Simulation summary

| formula | symmetry | case | functional | remark | result |
|---|---|---|---|---|---|
| InP | F-43m, no. 216 | under a constant hydrostatic pressure of 8 GPa, in tension along [100], other stresses relaxed, stress and strain counted from the hydrostatic state | HSE06 on r2SCAN geometries | past the first instability in r2SCAN; on a coarse k-mesh that may miss the band edges | bandgap at the r2SCAN peak stress 0.00 eV |
| atomic N adsorbed on Si-terminated HfSi(210) (axes b < c < a) | - | - | optB88-vdW//rev-vdW-DF2 | the same calculation in rev-vdW-DF2 missed its lab check | formation energy ΔEf with respect to gaseous NH3 and H2 -0.60 eV |
| HfAl | Cmcm | jump of one host Al atom into a neighboring Al vacancy, 2.62 Å jump with fractional vector 0, 0.14, 0.5 | RPBE | not checked against measurements | migration barrier 0.88 eV |
| bixbyite In2O3 | Ia-3 | Ca on In's site, C2-symmetric In site, charge -1, no free-carrier scattering, 1e20 defects/cm³ | HSE06 (partly with r2SCAN force constants) + T-matrix and Boltzmann transport | the same calculation in r2SCAN missed its lab check on dopants that give free carriers; the defect's scattering is probably a little low | relative lowering of the 300 K lattice thermal conductivity 3.9 %; 300 K thermal resistivity rise due to defects 3.2 m K/kW |